Computed values

compound  functional  ρ [g/cm³]  energy relative to the most stable decomposition products [meV per atom]
delafossite CuO2Pr  r²SCAN  5.57  36